According to ωB97X-D3(BJ), the saddle point for the gas-phase Zr(OH)2Cl2 + H2O → Zr(OH)3Cl + HCl protonolysis reaction (via the spin-singlet route) has a length of the breaking Zr–Cl bond of 2.89 Å, a Mayer bond order of the breaking Zr–Cl bond of 0.33, a length of the breaking H–O bond of 1.44 Å, a Mayer bond order of the breaking H–O bond of 0.19, a length of the forming Zr–O bond of 2.05 Å and a Mayer bond index for the forming Zr-O bond of 0.70.